First-principles data

- GaGe<sub>3</sub>Ir<sub>4</sub>Sr<sub>2</sub> (P-4m2, tetragonal): r2SCAN real part of the relative permittivity at 633 nm -2.7, optical dielectric constant (imaginary part, 633 nm) 17
- GaLaNiZn<sub>2</sub> (Imm2, orthorhombic): r2SCAN real part of the relative permittivity at 633 nm -5.5, optical dielectric constant (imaginary part, 633 nm) 15
- Yb2C3 (I-43d): r2SCAN real part of the relative permittivity at 633 nm -4.0, optical dielectric constant (imaginary part, 633 nm) 13
- AuPtSn<sub>2</sub>Sr (P4/nmm, tetragonal): r2SCAN real part of the relative permittivity at 633 nm -8.7, optical dielectric constant (imaginary part, 633 nm) 18
- InLa<sub>2</sub>Mg<sub>3</sub>Ni<sub>2</sub> (Cm, monoclinic): r2SCAN real part of the relative permittivity at 633 nm -0.02, optical dielectric constant (imaginary part, 633 nm) 27
- Ni6AlAs (P4/mmm): r2SCAN real part of the relative permittivity at 633 nm -12, optical dielectric constant (imaginary part, 633 nm) 28
- Ag<sub>3</sub>Bi<sub>2</sub>Pd<sub>4</sub> (P-3m1, trigonal): r2SCAN real part of the relative permittivity at 633 nm -2.5, optical dielectric constant (imaginary part, 633 nm) 16
- As<sub>3</sub>GaLa<sub>2</sub>Ni<sub>4</sub> (P-4m2, tetragonal): r2SCAN real part of the relative permittivity at 633 nm 5.0, optical dielectric constant (imaginary part, 633 nm) 14
- AsLaNi (I4<sub>1</sub>md, tetragonal): r2SCAN real part of the relative permittivity at 633 nm 2.9, optical dielectric constant (imaginary part, 633 nm) 15
- Pd3Au2In3 (P63/mcm): r2SCAN real part of the relative permittivity at 633 nm -9.5, optical dielectric constant (imaginary part, 633 nm) 10
- Mg3Au5 (Cmmm): r2SCAN real part of the relative permittivity at 633 nm -22, optical dielectric constant (imaginary part, 633 nm) 15
- AlNi<sub>5</sub>Te<sub>2</sub> (I4/mmm, tetragonal): r2SCAN+rVV10 real part of the relative permittivity at 633 nm -3.4, optical dielectric constant (imaginary part, 633 nm) 23